DFT results

Cu2CdGeTe4 in I-4, -1.5% biaxial strain in the (001) plane by vdW-DF2 -> energy relative to the unstrained cell 2.019 meV/atom, mean in-plane stress, positive in tension -0.658 GPa
Mg2ZrPbO6 in R3, +2% biaxial strain in the (0001) plane by r²SCAN -> volume 12.0 Å³/atom
Hg3S2Se in R3m, No. 160 by PET-OMat-S (machine-learned potential) -> shear modulus (Hill average) 15.78 GPa, Young's modulus (Hill average) 42.40 GPa, elastic constant C11 66.96 GPa, elastic constant C12 36.37 GPa, elastic constant C13 30.54 GPa, elastic constant C33 77.33 GPa
Na2WF6 in Immm, No. 71, in the Na2UF6 lattice by r²SCAN-L -> computed band gap 0.00 eV
TiPdSi in P-62m, No. 189 by PBEsol -> bulk modulus 182 GPa
K2Cu2TiSe4 in C222, No. 21 by SevenNet-l3i5+D3(BJ) (machine-learned potential) -> shear modulus (Hill average) 15.26 GPa, Young's modulus (Hill average) 39.71 GPa, Poisson's ratio (Hill average) 0.301, longitudinal speed of sound in a polycrystal 3.443 km/s, transverse speed of sound in a polycrystal 1.836 km/s, elastic Debye temperature 214.1 K
CuAgAl2Te4 in P1, +2% biaxial strain in the (001) plane by HSE06 -> volume 30.1 Å³/atom
NaGaBi in C2/m, No. 12 by PBEsol -> elastic Debye temperature 99.11 K
Cs2NpCl6 in Fm-3m by PBEsol -> volume 32.6 Å³/atom
Ag10Au2In3Sn in Pmmm, No. 47 by MACE-MPA-0 (machine-learned potential) -> bulk modulus 75 GPa
Ge4SSeTe2 in I-42m by LDA -> density of states within about 0.2 eV of the Fermi level 0.415 states/eV per atom
Bi2TeI in R-3m, No. 166, -1.6% (0001) biaxial strain by LDA -> energy relative to the unstrained cell 2.952 meV/atom, mean in-plane stress, positive in tension -0.864 GPa
ordered In0.25Al0.75P in Amm2, No. 38, -2% (100) biaxial strain by WC -> volume 21.4 Å³/atom
Rb2SiH6 in Fm-3m, -3% biaxial strain in the (111) plane, other dimensions held by r²SCAN -> computed band gap 2.68 eV
ScNb3C2P2 in P3m1, No. 156, -0.5% [1-100] uniaxial strain by r²SCAN -> volume 13.9 Å³/atom
MgCdZn2S4 in I-42m by PBEsol -> volume 21.3 Å³/atom
Ta2V2Cr7WMo4 in I-42m, No. 121 by PBEsol -> density of states within about 0.4 eV of the Fermi level 0.621 states/eV per atom
Ba2CaMgCd2Sb2As2 in Cm, No. 8 by PBEsol (remark: doubtful: the gap is so narrow that the bands may be inverted) -> electron effective mass 0.40 m_e
MgSnF6 in P312, No. 149 by PBEsol+D3(BJ) -> formation energy -2.94 eV/atom
Mn3NbZn8 in P3m1, No. 156, in the Ti3NbZn8 lattice by PBEsol+DMFT -> largest lasting moment of a d shell in the paramagnet 3.618 μB, largest instantaneous moment of a d shell 3.716 μB
Ba2CdPBi in Cmc21, No. 36 by r²SCAN (remark: doubtful: this method may have relaxed the cell to another structure than the given one) -> hole mass (harmonic mean over directions) 0.187 m_e, median energy of the optical transitions 3.153 eV
MgIn2ZrN4 in Pmm2, No. 25 by LAK -> hole mass (harmonic mean over directions) 0.800 m_e
CaMoO4 in P4/nbm by WC (remark: doubtful: it includes the strain energy of another functional's geometry) -> formation energy -2.55 eV/atom [experiment: CaMoO4 (I41/a): formation enthalpy = -1541.4 kJ/mol (single crystal, 298 K)]
A15 V3Si in Pm-3n by PBEsol+SOC -> computed band gap 0.00 eV [experiment: band gap = 0 eV (a metal, no gap)]